According to DFT-HSE06, vacancy-ordered double perovskite K₂TiCl₆ has a computed band gap E_g of 3.39 eV. At the PBE0 level, Mg3HgS4 in P-43m shows a computed band gap E_g of 3.67 eV. At the DFT-r2SCAN level, double perovskite Sr₂CaReO₆ shows a computed band gap E_g of 0.00 eV. At the DFT-r2SCAN level, Mo8Cr in I4/mmm shows a computed band gap E_g of 0.00 eV. According to DFT-HSE06, BaCuSF in P4/nmm has a computed band gap E_g of 2.76 eV. Experiment gives it a band gap of 3.2 eV (P4/nmm, 298 K, bulk, undoped). At the HSE06+D3 level, Yb3Ga5O12 in Ia-3d shows a computed band gap E_g of 4.95 eV. According to an optimally tuned hybrid with spin-orbit coupling, ferroelectric LiNbO₃ has a computed band gap E_g of 5.57 eV. When it is measured, the optical gap is 3.7 eV (298 K). According to DFT-HSE06, BaSr₇Ta₃₂O₈₈ in P312 has a computed band gap E_g of 5.08 eV. At the DFT-HSE06 level, BiSc₃S₆ in P2₁/m shows a computed band gap E_g of 2.43 eV. At the DFT-HSE06 level, MgAl₁₀O₁₆ in R3m shows a computed band gap E_g of 6.62 eV. At the DD-RSH-CAM with spin-orbit coupling level, BaV₂O₆ in C222 shows a computed band gap E_g of 6.23 eV. At the DFT-r2SCAN level, Cu₂SiSe₃ in Cc shows a computed band gap E_g of 0.69 eV.